First-principles data

| crystal | space group | system | functional | result |
|---|---|---|---|---|
| Pb4Sn2NbAsO13 | C2, #5 | - | r2SCANh | ΔEf -1.8 eV/atom |
| AgBiHfTiO6 | R3, #146 | - | DFT-HSE06 | theoretical band gap 4.2 eV |
| NiPSe3 | C2/m, #12 | - | Boltzmann equation in r2SCAN+rVV10 | Wigner coherence term as a fraction of the total lattice thermal conductivity at 300 K (r2SCAN, Boltzmann transport) 1.68 %; average frequency-normalised phonon broadening at 300 K from r2SCAN including dispersion interactions 1.0 % |
| MgNb6O16 | Cm, #8 | temperature: 300 | Boltzmann equation in r2SCAN | mean phonon thermal conductivity at 300 K calculated with the r2SCAN functional 5.14 W/(m·K); smallest principal value of the lattice thermal conductivity tensor at 300 K from the Boltzmann transport equation with r²SCAN 4.15 W/(m·K); ratio of κL in the most conductive direction to that in the least conductive at 300 K (Boltzmann transport, r²SCAN) 1.48; mean relative phonon linewidth at 300 K (r2SCAN) 2.4 %; Wigner coherence term as a fraction of the total lattice thermal conductivity at 300 K (r2SCAN, Boltzmann transport) 17.30 % |
| Ba2CeO4 | Pbam | - | DFT-r2SCAN | shear modulus of elasticity 38 GPa; elastic modulus (E) 100 GPa |
| PbHf3O8 | P2, #3 | - | G0W0 from r2SCAN (with r2SCAN's spin-orbit coupling added) | theoretical lowest direct energy gap at the G0W0 level including spin–orbit interaction 4.45 eV; theoretical offset of the smallest direct gap above the band gap in G0W0 with SOC 0.04 eV |
| Ba3Ga2Ge4 | I41/amd, #141 | - | DFT-r2SCAN | volume 28 Å³ per atom |
| CaPd3Ti4O12 | I23, #197 | - | DFT-r2SCAN | ΔEf -2.5 eV/atom |
| SiCH3 | P-3, #147 | - | r2SCAN+rVV10 | theoretical band gap 1.6 eV |
| Cs3PO4(0 1 1) | Pnma, #62 | - | DFT-r2SCAN | γ_surf 0.2 J/m² |
| HfSiTe | P4/nmm | - | r2SCAN+rVV10 | ΔEf -0.8 eV/atom |
| BaNiO3 | P63cm, #185 | - | r2SCAN+U | ΔEf -1.9 eV/atom |
| YBiO2Se | Cmcm | (010) surface | DFT-r2SCAN | γ_surf 0.8 J/m² |
| Co2Ga2GeO8 | C2/m, #12 | - | r2SCAN+U | theoretical band gap 2.5 eV |
| Mo4TcSiB2 | I4/mcm, #140 | spin-orbit: if heavy | anisotropic Eliashberg theory in r2SCAN | anisotropic Eliashberg Tc with the r2SCAN functional (incl. SOC correction, if any) 15.7 K |
| Ta5Sb4 | I4/m | - | DFT-r2SCAN | compression modulus 111 GPa |